| Crystal | Symmetry | System | Method | Remark | Result |
|---|---|---|---|---|---|
| CuAu2 | Cmcm | - | PBEsol | - | formation energy per atom 0.0 eV per atom |
| InGa3BP5 | R3m | -0.75% biaxial strain in the (11-20) plane | r2SCAN | - | atomic volume 19 Å3/atom |
| BiCoCa2O6 | C2/m | - | MS-B86bl | doubtful: it includes the strain energy of another functional's geometry | formation energy per atom -1.6 eV per atom |
| C18H14O2S2 | P-1 | - | r2SCAN+D4 | - | theoretical minimum direct energy gap 1.197 eV |
| cesium hexafluoroiodate(V) | R-3 | - | DD-r2SCANH | - | theoretical bandgap 7.9 eV |
| SnZn2Cu4GeSe8 | C2 | - | vdW-DF2 | - | theoretical bandgap 0.0 eV |
| Ge4Sn4S2Te5Se | P2/m | +3% biaxial strain in (001), no Poisson relaxation | SOGGA | - | E_strained − E_unstrained 16.55 meV/atom; mean in-plane stress σ_∥ (positive = tensile) 3.392 GPa |
| InBNSb | P3m1 | - | r2SCAN+rVV10 | - | atomic volume 18 Å3/atom |
| half-Heusler HfPtPb | F-43m | - | PET-OMAD-S (machine-learned potential) | without LO-TO splitting | highest phonon wavenumber at q = 0 (without LO–TO splitting) 151 cm⁻¹ |
| strontium peroxide | Pnma | biaxial ε_∥ = +1.6%, (001) plane | HSE06 | - | theoretical minimum direct energy gap 4.787 eV; median ħω of optical transitions 11.67 eV |
| IrPd2AgO6 | R3 | - | SevenNet-0 (machine-learned potential) | - | atomic volume 12 Å3/atom |
| AlGa2Co3 | I4/mmm | - | r2SCAN | doubtful: it includes the strain energy of another functional's geometry | formation energy per atom -0.3 eV per atom |